Compound, Case, Theory, Remark, ¹⁷O quadrupolar coupling constant C_Q [MHz]
a-InZnO (In:Zn = 1:2), "O atom (bonded to 1 In and 3 Zn; 3.37 Å from the defect) at an O vacancy holding one H (charge +1; as H on metal; the missing O was bonded to 1 In and 3 Zn; nearest metals Zn at 1.9 Å, Zn at 2.0 Å, In at 2.3 Å, Zn at 2.6 Å and Zn at 3.4 Å)", HSE06 on r2SCAN geometries, such values missed their lab check; a learned potential made the glass, -2.06
a-InZnO (In:Zn = 2:1), "O atom (bonded to 2 In and 1 Zn at 1.95 to 2.09 Å), pristine structure from quench run 5", LAK on r2SCAN geometries, such values missed their lab check; a learned potential made the glass, 4.53
a-InGaO (In:Ga = 1:1), "O atom (bonded to 2 In and 1 Ga; 3.79 Å from the defect) at interstitial H (charge +1; as a hydroxyl; nearest metals In at 2.5 Å, Ga at 2.5 Å, Ga at 2.7 Å, Ga at 3.1 Å and Ga at 3.1 Å)", HSE06 on r2SCAN geometries, such values missed their lab check; a learned potential made the glass; includes a lasting rearrangement of the glass, 5.03
amorphous In-Ga-Zn oxide (In:Ga:Zn = 1:3:2), "O atom (bonded to 1 In, 1 Ga and 1 Zn; 3.33 Å from the defect) at an O vacancy (charge 0; the missing O was bonded to 1 In and 2 Ga; nearest metals Ga at 1.8 Å, In at 1.8 Å, Ga at 2.8 Å, Ga at 3.3 Å and Zn at 3.3 Å)", LAK on r2SCAN geometries, such values missed their lab check; a learned potential made the glass, 4.80